Calculated properties

Crystal  Space group  Theory  Remark  Energy relative to the composition-weighted average of MgHfCuZn and MgHfCuIn in their F-43m forms [meV atom⁻¹]
Mg3Hf3Cu3ZnIn2  Imm2  AM05  doubtful: it includes the strain energy of another functional's geometry  -6.897